DFT results

crystal & symmetry & theory & formation energy [eV atom⁻¹] \\
\hline
tetragonal GdMnRuGe$_2$ & I-4m2 & PBEsol & -0.61 \\